r2SCAN run on AuAl2 in Fm-3m, interstitial Ar, another low site, Ar takes a site of Al and pushes that atom out, Ar next to 4 Au and 7 Al, host Al displaced off the lattice sites, 0.39 Å from the nearest ideal Al site finished: partial charge on argon from Bader analysis = -0.13 e, QTAIM atomic basin volume of Ar = 18.2 Å^3